DFT results

formula	case	functional	remark	segregation energy from a substitutional site in bulk CuAl2 (negative if bound) [eV]
Mo replacing Cu at the (112)[1-10] STGB in θ-CuAl₂	substituting on the most open Cu site, one solute atom per 0.83 nm²	r²SCAN	not checked against measurements	-1.06